acetylacetone dissociation (Hacac* → acac* + H*) on Ir(100) (Hacac: acetylacetone (enol), acac: acetylacetonate) was studied in RPBE//rev-vdW-DF2, where its activation barrier from the adsorbed reactant equals 0.84 eV and its energy of the transition state relative to the gas-phase reactant equals 0.47 eV.
Within DFT-HSE06, a nearest-neighbor v_O–La_Zr pair in monoclinic zirconia (charge +2, spin 1/2, on the O site with 3 Zr at a mean 2.09 Å, about C1 symmetry, nucleus: O with 2 Zr at 1.98 to 2.19 Å and 1 La at 2.40 Å, 2.43 Å from the atom with the most spin) is found to have a net p spin on the atom (in its PAW sphere) of 0.167 electrons.
The Ni_La defect in hexagonal lanthanum oxide (charge +1, spin 2, about Cs symmetry, nucleus: La with 7 O at 2.37 to 2.76 Å, 3.93 Å from the atom with the most spin, mean of 2 alike) was studied in PBEsol on HSE06 geometries (remark: hardly checked against measurements for such a metal; a lower, rearranged state exists; the isotropic part lacks core polarization), where its isotropic ¹³⁹La hyperfine coupling a equals 5.23 MHz and its axial ¹³⁹La hyperfine coupling b (A∥ = a + 2b) equals 1.69 MHz.
F migration by the vacancy mechanism in wurtzite BeO [P63mc] (path: the lowest for long-range travel within one plane, on O's site, paired with a vacancy of O, charge +1) was studied in DFT-r2SCAN (remark: not checked against measurements), where its migration barrier equals 4.45 eV.
the gas-phase ligand exchange SiH2I2 + Al(N(CH3)2)3 → SiHI2N(CH3)2 + AlH(N(CH3)2)2 was studied in ωB97M-V//ωB97X-D3(BJ) (remark: not checked against measurements; the saddle lies below the separated products; part of the path wasn't followed, so the barrier may be higher; a far lower saddle may exist), where its transition-state enthalpy at 298 K (relative to the separated reactants, singlet path) equals -8.3 kJ/mol.
the reaction Si3H8* → SiH3SiH2* + SiH3* on Si-terminated CoSi2(111) precovered with 3.4 acac per nm² (1.49 nm² cell, acac: acetylacetonate) was studied in harmonic transition-state theory on RPBE//rev-vdW-DF2 (remark: the layer has a lower arrangement that the search missed; the barrier may be too low, as DFT didn't follow the whole path; the reactant is unbound in this method, so this means little), where its log10 of the forward rate constant in s⁻¹ (200 °C) equals -11.5, its log10 of the forward rate constant in s⁻¹ (300 °C) equals -7.5 and its log10 of the forward rate constant in s⁻¹ (400 °C) equals -4.7.
the reactant complex for gas-phase abstraction from RhH(CO)₄ by CF₃ to give Rh(CO)₄ and CHF₃ (doublet) was studied in r2SCAN-D4//ωB97X-D3(BJ) (remark: not checked against measurements), where its enthalpy at 298 K relative to the separated reactants equals -3.3 kJ/mol.
Within DFT-r2SCAN, the Ca_Hf defect in HZO [P1̄] (an ordered alloy) is found to have a Bader charge of the Ca atom (defect charge 0) of 1.57 e and a Bader charge of the Ca atom (defect charge -2) of 1.57 e.